## NaHSe (space group Cc)
HSE06+BSE results
exciton binding energy (lowest direct state): 0.885 eV
excitation energy of the lowest-lying bright excitonic state: 2.808 eV
lowest photon energy hν with α ≥ 10 μm⁻¹: 2.723 eV
589 nm reflectivity: 11.54 %
refractive index at a wavelength of 589 nm: 2.029

## ordered Hf0.25Zr0.5Ti0.25O2 (space group C222), -3% (010) biaxial strain
G0W0+BSE results
exciton binding energy (lowest direct state): 0.727 eV
excitation energy of the lowest-lying bright excitonic state: 4.716 eV
RI at 589 nm (incl. excitons): 2.154